Computed values

formula; symmetry; system; theory; calculated band gap [eV]
AlCd2AgSe4; #121; (100) surface plane, thickness t = 12.0 Å; HSE; 1.79
MoPt5; P-62m; -; GGA-PBEsol; 0.00